Calculated properties

formula; space group; case; lab value; method; remark; result
LiAsSe2(110) slab; C2/m; 5.4-Å-thick slab; -; PET-MAD-S 1.6 (machine-learned potential); -; γ_surf 0.14 J/m²
NbWMo2; Cmm2; neutral Mo vacancy (8-fold site), 36-atom cell; -; DFT (r2SCAN); -; D(E) averaged from about 0.4 eV below to about 0.4 eV above EF 0.596 states/eV per atom
Pt2Sn3; P6_3/mmc; -; -; DFT (PBE); -; D(E) averaged from about 0.4 eV below to about 0.4 eV above EF 0.332 states/eV per atom
Cs3Rb3Cl3IBr2; Cmm2; sulfur replacing bromine, site fraction 1/6; -; hybrid DFT (HSE06); -; "calculated largest Eg near the Fermi energy 3.114 eV; calculated E_gap (HOMO-LUMO) 1.541 eV; cell spin magnetic moment 1 μB; max. atomic spin moment ms 0.811 μB"
IrCuAl3; P3m1; (11-20) surface, 8.4 Å film; -; revPBE; -; WF 4.40 eV
NaLiTi4O8; F-43m; -; -; AM05; -; average volume per atom 11.0 A^3/atom
NbWS2Se2; P-6m2; -; -; DFT (LDA); -; D(E) averaged from about 0.4 eV below to about 0.4 eV above EF 0.401 states/eV per atom
CaMnSi(100) slab; P4/nmm; 5.9-Å-thick slab; -; DFT (PBE); -; net magnetization 0.70 Bohr magnetons per atom
Li3PSeS3; Cm; bromine replacing selenium, site fraction 1/8; -; DFT (LDA); -; "cell spin magnetic moment 1 μB; max. atomic spin moment ms 0.197 μB"
GeSi3; R3; Ga substituting for Ge (site 2 of 3), 1 in 6; -; DFT (PBEsol); -; "a 6.691 Å; cell parameter along the c axis 19.27 Å; relative change in mean atomic volume 0.083 %"
Bi2O2Te; I4/mmm; (101) surface, 11.3 Å film; -; DFT (PBEsol); -; electron affinity 3.40 eV
Na4SiGeO6; Cm; -; -; PBEsol0; -; calculated Eg 5.61 eV
CoPd(001) slab; C2/m; 4.4-Å-thick slab; -; DFT (r2SCAN); doubtful: it includes the strain energy of another functional's geometry; γ_surf 1.77 J/m²
tetragonal tungsten disilicide(001) slab; -; 7.8-Å-thick slab; -; PET-MAD-S 1.6 (machine-learned potential); -; γ_surf 2.18 J/m²
Heusler LiNi2Sn(110) slab; -; 10.6-Å-thick slab; -; DFT (LDA); -; calculated Eg 0.00 eV
TiPtSi(001) slab; Pnma; 7.3-Å-thick slab; -; DFT (LDA); doubtful: it includes the strain energy of another functional's geometry; γ_surf 2.79 J/m²
Cu3Ti-type Cu3Sn(100) slab; -; 6.4-Å-thick slab; -; DFT (PBEsol); -; "mean NN distance 2.603 Å; z_max − z_min of the slab's atomic positions 4.739 Å; shortest interatomic distance 2.523 Å"
4H-ZnS; P63mc; P substituting for S (site 1 of 2), 6.25% P; -; DFT (r2SCAN); -; "a 3.796 Å; cell parameter along the c axis 12.54 Å; average distance from the dopant site to its 4 nearest neighbors 2.313 Å; relative change in mean atomic volume 0.065 %"
RuIrNiSi6(100) slab; Imm2; 7.8-Å-thick slab; -; DFT (PBE); doubtful: it includes the strain energy of another functional's geometry; γ_surf 1.29 J/m²
CoNiGeSi3; -; (11-20) film, about 8 Å thick; -; DFT (r2SCAN); -; D(E) averaged from about 0.2 eV below to about 0.2 eV above EF 0.411 states/eV per atom
2H-cuprous aluminate; P6_3/mmc; neutral copper vacancy, 32 atoms per supercell, pure elements as reference; -; SevenNet-l3i5+D3(BJ) (machine-learned potential); -; formation energy 1.05 eV
GeSi9; Cm; neutral interstitial copper, 30-atom cell, Si-rich growth conditions; -; DFT (LDA); doubtful: it includes the strain energy of another functional's geometry; formation energy 1.57 eV
TiBrCl; P4/nmm; neutral Ti vacancy, 24-atom cell, from the pure elements; -; DFT (PBEsol); doubtful: it includes the strain energy of another functional's geometry; formation energy 0.04 eV
Co2Si-type dinickel germanide(010) slab; -; 7.6-Å-thick slab; -; DFT (r2SCAN); -; WF 4.87 eV
SiZrO4; I-4m2; tantalum replacing zirconium, 1 in every 5, with -3.6% equibiaxial strain parallel to (001) in the ordered crystal's frame; undoped SiZrO4 (phase not stated): band gap = 6.5 eV (approximate); PBE0; -; "calculated largest Eg near the Fermi energy 3.680 eV; calculated E_gap (HOMO-LUMO) 1.598 eV; cell spin magnetic moment 1 μB; max. atomic spin moment ms 0.668 μB"
tetragonal IrV(110) slab; -; 7.7-Å-thick slab; -; DFT (PBEsol); -; γ_surf 3.39 J/m²
Hf3ZrN4; Pm-3m; Ta substituting for Zr, 1 in 4; -; SevenNet-0 (machine-learned potential); -; energy of substitution 1.39 eV
W2S3Te; P3m1; neutral Te interstitial, 24-atom cell, from the pure elements; -; PET-OMat-S (machine-learned potential); doubtful: it includes the strain energy of another functional's geometry; formation energy 5.88 eV
Bi2Te3; R-3m; under -2.25% of biaxial strain in the (0001) plane; unstrained Bi2Te3 (tellurobismuthite, R-3m): a = 4.385, c = 30.483 Å; PBE+D3(BJ); -; "a 4.285 Å; cell parameter along the c axis 30.90 Å"
A-type gadolinia(0001) slab; -; 5.8-Å-thick slab; -; DFT (r2SCAN); doubtful: it includes the strain energy of another functional's geometry; γ_surf 0.88 J/m²
Ta2TiNbB4; P2/m; -; -; DFT (PBEsol); -; "a 5.563 Å; lattice parameter b 3.217 Å; cell parameter along the c axis 5.561 Å; ρ_calc 9.660 g/cm^3; mean NN distance 2.264 Å; mean separation ⟨d⟩ between niobium and its 6 closest neighbors 2.273 Å"
Ge4S2SeTe; Pm; neutral sulfur vacancy (site 1 of 2), 32 atoms per supercell, pure elements as reference; -; DFT (PBEsol); doubtful: it includes the strain energy of another functional's geometry; formation energy 2.39 eV